First-principles data

Task: estimate the DFT (r2SCAN) result for Bi₃ZrNbO₉ [P2₁].
Answer: electron effective mass along the b axis 0.53 mₑ, electron mass 7° off the a-axis 0.59 mₑ and electron effective mass along a direction 7° from the reciprocal axis c* 1.9 mₑ

Task: estimate the r²SCAN+rVV10 result for C₇H₁₆F₃NO₃S [P1̄].
Answer: me* (9° from [011̄]) 0.95 mₑ, me* (12° from [11̄1̄]) 1.0 mₑ and me* (17° from [111]) 1.6 mₑ

Q: What does r²SCAN+U give for BaYMnO4 [Pnma]?
A: The electron effective mass along the b axis is 0.56 mₑ and the electron effective mass along c is 6.8 mₑ.

Q: What does r²SCAN+rVV10 give for C₁₆H₁₈O₈Zn [C2]?
A: The electron effective mass along a is 5.1 mₑ and the electron effective mass along the b axis is 7.9 mₑ.

Task: estimate the DFT (r2SCAN) result for MgGeTeO₆ [P3̄1c].
Answer: me* in the ab plane 0.36 mₑ and electron effective mass along c 0.50 mₑ

Task: estimate the r²SCAN+U+rVV10 result for NaCaMnCl₅ [C2/c].
Answer: electron effective mass along the b axis 1.1 mₑ, me* (3° from [101̄]) 1.1 mₑ and me* (10° from [101]) 1.2 mₑ

Q: What does DFT (r2SCAN) give for Sr₃GaHO₄ [I4/mcm]?
A: The me* in the ab plane is 2.0 mₑ and the electron effective mass along c is 0.63 mₑ.

Q: What does DFT (r2SCAN) give for Ag6Si2O7 [P2/c]?
A: The electron mass 17° off the a-axis is 0.40 mₑ, the electron effective mass along a direction 17° from the reciprocal axis c* is 0.53 mₑ and the electron effective mass along the b axis is 0.89 mₑ.

Task: estimate the DFT (r2SCAN) result for NaSb3O4Br2 [Amm2].
Answer: electron effective mass along the b axis 0.43 mₑ, electron effective mass along a 0.53 mₑ and electron effective mass along c 1.3 mₑ

Q: What does DFT (r2SCAN) give for BiSnSbO₆ [P3̄1c]?
A: The me* in the ab plane is 0.40 mₑ and the electron effective mass along c is 0.75 mₑ.

Q: What does r²SCAN+rVV10 give for FeS₆F₂ [P1̄]?
A: The me* (10° from [001]) is 0.53 mₑ, the electron effective mass at 13° from the normal to the ac plane is 1.8 mₑ and the electron eff. mass (17° off the (100) normal) is 4.2 mₑ.

Q: What does r²SCAN+rVV10 give for Tl₂SrHgBr₆ [R3]?
A: The me* in the ab plane is 1.9 mₑ and the electron effective mass along c is 1.3 mₑ.

Task: estimate the DFT (r2SCAN) result for BaZrNb₂O₈ [P3̄m1].
Answer: me* in the ab plane 0.89 mₑ and electron effective mass along c 2.9 mₑ

Q: What does r²SCAN+U give for NiCoGeO4 [P4122]?
A: The me* in the ab plane is 0.38 mₑ and the electron effective mass along c is 0.37 mₑ.

Task: estimate the r²SCAN+rVV10 result for C₁₃H₂₀O₄ [C2].
Answer: electron effective mass along a 8.7 mₑ and electron effective mass along the b axis 15 mₑ

Task: estimate the r²SCAN+rVV10 result for C₁₀H₁₀FNO₃S [P1̄].
Answer: me* (14° from [001]) 3.6 mₑ, electron effective mass at 17° from the normal to the ac plane 9.6 mₑ and electron eff. mass (3° off the (100) normal) 13 mₑ

Q: What does r²SCAN+U give for FeSnF₆ [C2/m]?
A: The electron effective mass along the b axis is 0.58 mₑ, the electron effective mass along a direction 7° from the reciprocal axis c* is 0.60 mₑ and the electron mass 7° off the a-axis is 0.63 mₑ.

Q: What does r²SCAN+rVV10 give for K₂Ag₂SnTe₄ [Fmm2]?
A: The electron effective mass along a is 0.32 mₑ, the electron effective mass along c is 0.36 mₑ and the electron effective mass along the b axis is 0.50 mₑ.

Task: estimate the DFT (r2SCAN) result for Li₃Mg₂NpS₆ [C2/m].
Answer: electron mass 2° off the a-axis 3.5 mₑ, electron effective mass along the b axis 8.2 mₑ and electron effective mass along a direction 2° from the reciprocal axis c* 18 mₑ

Q: What does r²SCAN+rVV10 give for NaPuCl₅ [C2/c]?
A: The me* (5° from [001]) is 15 mₑ and the electron effective mass along the b axis is 34 mₑ.

Q: What does r²SCAN+rVV10 give for K₄TlCl₅ [Immm]?
A: The electron effective mass along the b axis is 0.45 mₑ and the electron effective mass along a is 0.92 mₑ.

Q: What does r²SCAN+rVV10 give for Cs3Er2Br9 [R-3c]?
A: The me* in the ab plane is 9.1 mₑ and the electron effective mass along c is 1.7 mₑ.

Q: What does DFT (r2SCAN) give for NaNpWO₄(SO₄) [C2]?
A: The electron eff. mass (11° off the (100) normal) is 3.9 mₑ, the electron effective mass along the b axis is 5.0 mₑ and the me* (11° from [001]) is 14 mₑ.

Q: What does r²SCAN+U give for Sr₂Mn₂O₅ [Cmmm]?
A: The electron effective mass along a is 0.83 mₑ, the electron effective mass along c is 1.7 mₑ and the electron effective mass along the b axis is 4.2 mₑ.

Q: What does r²SCAN+U give for BiMn2ScO6 [R3]?
A: The me* in the ab plane is 1.5 mₑ and the electron effective mass along c is 1.6 mₑ.

Q: What does r²SCAN+rVV10 give for FrHgPo [Immm]?
A: The electron effective mass along c is 0.053 mₑ, the electron effective mass along a is 0.12 mₑ and the electron effective mass along the b axis is 20 mₑ.

Task: estimate the r²SCAN+rVV10 result for Ag₂AmBr₈ [C2/m].
Answer: electron mass 12° off the a-axis 5.4 mₑ and electron effective mass along the b axis 7.1 mₑ

Q: What does DFT (r2SCAN) give for CsTl2Cu2F7 [Immm]?
A: The electron effective mass along a is 5.9 mₑ, the electron effective mass along the b axis is 8.2 mₑ and the electron effective mass along c is 12 mₑ.

Task: estimate the r²SCAN+U result for CoPd₃O₆ [Cmmm].
Answer: electron effective mass along c 1.5 mₑ, electron effective mass along a 1.5 mₑ and electron effective mass along the b axis 2.5 mₑ

Task: estimate the r²SCAN+rVV10 result for C₁₆H₁₄ [C2/c].
Answer: electron effective mass along a direction 3° from the reciprocal axis c* 0.79 mₑ, electron effective mass along the b axis 1.3 mₑ and electron mass 3° off the a-axis 1.4 mₑ

Task: estimate the DFT (r2SCAN) result for Ca2ScSbO6 [C2/m].
Answer: me* (⊥ bc) 0.61 mₑ, electron effective mass along the b axis 0.64 mₑ and electron effective mass along c 0.74 mₑ

Q: What does r²SCAN+U give for Na₃FeO₃ [Cc]?
A: The electron effective mass along a direction 25° from the reciprocal axis c* is 0.55 mₑ, the electron effective mass along the b axis is 0.59 mₑ and the me* (7° from [101̄]) is 0.60 mₑ.